Simulation summary

When AuAg2In intermetallic in I-4m2, tetragonal is calculated with rVV10, the theoretical energy band gap is 0.0 eV.
We ran DFT-PBEsol on a (100) slab of rhodium silver fluoride RhAg2F8 in C2/m, monoclinic (9.6 Å film) and found that its density of electronic states g(E) within roughly 0.2 eV on either side of the Fermi level is 0.737 states/eV per atom, its spin polarization P close to the Fermi level is -59.66 % and its maximum atom-resolved spin moment is 0.830 μ_B.
When a (001) slab of barium scandium telluride BaScTe3 in C2/m, monoclinic (8.1 Å film) is calculated with DFT-HSE06 (remark: doubtful: it includes the strain energy of another functional's geometry), the surface energy is 0.4 J/m².
When a (110) slab of MnAl intermetallic in Pm-3m, cubic (14.4 Å film) is calculated with DFT-r2SCAN, the theoretical energy band gap is 0.0 eV.